DFT results

formula & space group & system & method & remark & result \\
\hline
β-Si3N4 & P63/m & Ti on Si's site, charge -2, spin 1, about Cs symmetry, nucleus: Ti with 5 N at 1.96 to 2.67 Å, part of the defect and with the most spin & DD-PBE0 on HSE06 geometries & transition-metal guests' couplings missed their lab check; the orbital term is left out, and may be large & ⁴⁷Ti anisotropic hyperfine coupling b (A∥ = a + 2b) 4.13 MHz \\
Mo/o-Hf$_{0.5}$Zr$_{0.5}$O$_2$/Mo stack in short circuit ((001)-oriented Pca2_1 film, (110)-oriented metal) & - & 8 cation planes thick, ordered alloy, bcc Mo strained to fit the film, abrupt single-domain model, polarization counted from cubic fluorite, with 1/2 O removed and 1/2 F added for each outermost cation at its top interface, polarized toward the top interface & PBEsol on r2SCAN+rVV10 geometries & not checked against measurements & normal component of the electric field within the film (negative if directed against the polarisation) -0.8 MV/cm \\
Zr(NMe2)4 adsorbed on Si(110), with one H on each top Si atom & - & 0.80 intact molecules per nm² & r2SCAN+rVV10 & not checked against measurements & E$_{slab}$+ads − E$_{slab}$ − E$_{ads}$,free -0.60 eV \\
reaction Ru(tmm)(CO)3(g) + 1/2 Si2H6(g) → RuSi(s) + 2 C2H4(g) + 3 CO(g) + 1/2 H2(g) & - & tmm: trimethylenemethane & r2SCAN+rVV10//rev-vdW-DF2 & this method missed its lab check, putting depositions too far uphill & reaction energy from total electronic energies 1.34 eV; reaction free energy at 200 °C with each gas at 1 bar -1.54 eV; reaction free energy at 300 °C with each gas at 1 bar -2.11 eV; reaction free energy at 400 °C with each gas at 1 bar -2.68 eV \\